Computed values

Compound  System  Method  Remark  Standard free energy change ΔG° at 25 °C [kJ mol⁻¹]
aqueous conversion of [Ge(C3H3O4)(OH)3(H2O)] (trigonal bipyramidal, singlet, ligand bound by 1 carboxyl O, protonated at carboxyl O) to [Ge(C3H3O4)(OH)3] (tetrahedral, singlet, ligand bound by 1 carboxyl O, protonated at carboxyl O)  balanced by liquid water; ligand, in any protonation state: malonate  ωB97M-V/SMD//B3LYP-D4 with 12 explicit outer waters and a learned potential's vibrations  not checked against measurements; unsure by about 10 kJ/mol  26.0